We ran PBEsol+DMFT on cubic GeRu2Si in Fm-3m, No. 225 and found that its largest lasting moment of a d shell in the paramagnet is 0.000 μB, its largest instantaneous moment of a d shell is 1.419 μB and its mass enhancement of the quasiparticles is 1.074.

We ran PBEsol+DMFT on trigonal FeS6Ti3 in P-31c, No. 163 and found that its largest lasting moment of a d shell in the paramagnet is 3.008 μB and its largest instantaneous moment of a d shell is 3.141 μB.

When a S-for-P substitution in tetragonal InNi5P in P4/mmm, No. 123 (1 in 4) is calculated with PBEsol+DMFT, the largest lasting moment of a d shell in the paramagnet is 0.054 μB and the largest instantaneous moment of a d shell is 0.986 μB.

When the orthorhombic As2Ni5 (010) surface in Ibam, No. 72 (11.2 Å film) is calculated with PBEsol+DMFT, the largest lasting moment of a d shell in the paramagnet is 0.260 μB, the largest instantaneous moment of a d shell is 1.002 μB and the mass enhancement of the quasiparticles is 1.563.

We ran PBEsol+DMFT on rhombohedral Fe4S3Se3 in R32, No. 155 and found that its largest lasting moment of a d shell in the paramagnet is 0.506 μB, its largest instantaneous moment of a d shell is 1.744 μB and its mass enhancement of the quasiparticles is 1.478.

When ScFe6Sn6 in P6/mmm is calculated with PBEsol+DMFT, the largest lasting moment of a d shell in the paramagnet is 1.445 μB and the largest instantaneous moment of a d shell is 2.135 μB.

We ran PBEsol+DMFT on an Y-for-Mg substitution in geikielite (MgO3Ti) (1 in 8) (remark: doubtful: differences from other cells or methods may come from unequal k-meshes, smearings or other settings) and found that its largest lasting moment of a d shell in the paramagnet is 0.814 μB and its largest instantaneous moment of a d shell is 1.370 μB.

When rhombohedral CoIrNiRh in R3m, No. 160 is calculated with PBEsol+DMFT, the largest lasting moment of a d shell in the paramagnet is 0.761 μB, the largest instantaneous moment of a d shell is 1.632 μB and the mass enhancement of the quasiparticles is 1.869.

When a Ta-for-vanadium substitution in 1T-S2V (1 in 9) is calculated with PBEsol+DMFT, the largest lasting moment of a d shell in the paramagnet is 0.584 μB and the largest instantaneous moment of a d shell is 1.867 μB.

When a Ru-for-Ni substitution in wolframite NiO4W (1 in 4) is calculated with PBEsol+DMFT (remark: not the ground state), the largest lasting moment of a d shell in the paramagnet is 1.864 μB and the largest instantaneous moment of a d shell is 1.907 μB.

When the orthorhombic CoPd2 (001) surface in Immm, No. 71 (4.0 Å film) is calculated with PBEsol+DMFT, the largest lasting moment of a d shell in the paramagnet is 1.931 μB and the largest instantaneous moment of a d shell is 2.000 μB.

When Zr substituting for Ti (3-fold site) in Ti2Mo2S7Te in P3m1 (1 in 8) is calculated with PBEsol+DMFT, the largest lasting moment of a d shell in the paramagnet is 0.335 μB and the largest instantaneous moment of a d shell is 1.739 μB.